Calculations on a two-dimensional (2D) nanosheet of MoSSe (space group Cm, #8) (1L nanosheet) with HSE06@PBE (remark: doubtful) yield an electron affinity (EA) of 3.47 eV.

Calculations on Si incorporated on the Al sublattice (site 1 of 5) in Al5As4Sb (space group R3m, #160) (1/20 substitution) with DFT (PBEsol) yield an a of 4.087 Å, a c-axis lattice parameter of 49.90 Å, a doped-site bond distance d_avg, averaged over the 4 nearest neighbours of 2.491 Å and a change in average atomic volume of -0.338 %.

With DFT (PBE), we obtain for a (100)-oriented surface of ZrTiO4 (space group I-4m2, #119) (slab thickness = 3.9 Å) an E_surf of 0.56 J m⁻².

With r2SCAN+SOC, we obtain for a (111) surface slab of ThTl3 (around 11 angstroms thick, outermost thorium swapped out for lanthanum) (remark: doubtful) a WF of 3.62 eV.

With hybrid DFT (HSE06), we obtain for a (110)-oriented surface of KH (space group Fm-3m, #225) (slab thickness = 7.9 Å) an electron affinity (EA) of 0.87 eV.

With DFT (PBEsol), we obtain for a neutral Sb vacancy in Nb6BiSb (space group Pm-3, #200) (pure-element reservoirs, 32-atom supercell) a defect formation energy of 5.80 eV.

With DFT (PBE), we obtain for a neutral Se vacancy (site 2 of 2) in Pt3TeS3Se2 (space group Cm) (27-atom cell) an electronic density of states near the Fermi level (within about 0.4 eV) of 0.287 states/eV per atom.

With PET-OMat-S (machine-learned potential), we obtain for the (11-20) surface of LiFeN (space group P63mc) (7.3 Å film) an E_surf of 1.32 J m⁻².